Calculated properties

ordered CuBS0.5Se1.5 (C2), Te_{S} defect, 1/4 substitution
functional: DFT (r2SCAN)
substitution energy: 1.51 eV

monoclinic zinc diphosphide, In_{Zn} defect (site 1 of 2), 1/8 substitution
functional: r2SCAN+D3(BJ)-ATM+SOC
substitution energy: 1.30 eV

La2BiO2 (I4/mmm), Y substituting for Bi, 1 in 5
functional: DFT (r2SCAN)
substitution energy: 1.98 eV

Sr3Au4Al2 (C2/m), Cu_{Au} defect (3-fold site), 1/12 substitution
functional: OFR2
remark: doubtful: it includes the strain energy of another functional's geometry
substitution energy: 1.27 eV

TiNiAl2 (P3m1), Pt_{Ni} defect, 1/9 substitution
functional: DFT (r2SCAN)
substitution energy: -1.23 eV

Y4PtGa12 (Im-3m), Sn substituting for Ga (12-fold site), 1 in 24
functional: DFT (PBEsol)
remark: doubtful
substitution energy: 0.58 eV

CsV2S2O (P4/mmm), Fe_{V} defect, 1/8 substitution
functional: DFT (PBEsol)
substitution energy: 1.83 eV

ordered Mg0.5Hg0.5S (P1), Cd_{Mg} defect (site 1 of 2), 1/8 substitution
functional: hybrid DFT (HSE06)
substitution energy: 1.58 eV

ReO3-type aluminium trifluoride, Ga_{Al} defect, 1/16 substitution
functional: vdW-DF-cx
remark: doubtful: it includes the strain energy of another functional's geometry
substitution energy: 4.11 eV

TiPt12Sn3 (P4/mmm), Zn_{Sn} defect (site 1 of 2), 1/6 substitution
functional: PET-OMat-S (machine-learned potential)
substitution energy: -0.14 eV

Pt8In2P (Cmmm), Ge_{In} defect, 1/6 substitution
functional: DFT (PBEsol)
substitution energy: 0.53 eV

Ru3PtGa4 (R-3m), Cd substituting for Ga (14-fold site), 1 in 16
functional: r2SCAN+SOC
remark: doubtful: it includes the strain energy of another functional's geometry
substitution energy: 1.59 eV

W4Mo5 (I4/mmm), Re substituting for W, 1 in 12
functional: TPSS
remark: doubtful: it includes the strain energy of another functional's geometry
substitution energy: 0.13 eV

Y6MoO12 (R-3), Hf substituting for Y, 1 in 12
functional: DFT (r2SCAN)
remark: doubtful: two programs disagree under PBEsol
substitution energy: -0.12 eV

laitakarite (Bi4Se3), Cl_{Se} defect (3-fold site), 1/12 substitution
functional: rVV10
substitution energy: -0.41 eV

CaTaAs2 (R-3m), Si_{As} defect, 1/14 substitution
functional: r2SCAN-L
remark: doubtful: it includes the strain energy of another functional's geometry
substitution energy: 1.23 eV